Simulation summary

| formula | theory | shortest Co–Si bond length between adsorbate and surface [Å] | shortest bond between an Co atom of the adsorbate and an Co atom of the surface [Å] | shortest N–Si bond length between adsorbate and surface [Å] | intra-adsorbate Co–C bond length [Å] | intra-adsorbate Co–N bond length [Å] | longest C-N bond length in the adsorbate [Å] |
|---|---|---|---|---|---|---|---|
| Si-terminated CoSi2(111) slab carrying adsorbed Co(CH3N(CH2)CH2CH2N(CH3)CH3) | rev-vdW-DF2 | 2.31 | 2.59 | 2.29 | 1.95 | 1.99 | 1.50 |